Formula	Symmetry	Method	Atomic volume [Å³ per atom]
TiMoC	P3m1	PET-OMat-S (machine-learned potential)	12.7
InGaAl2P4	I-42m	LDA	21.0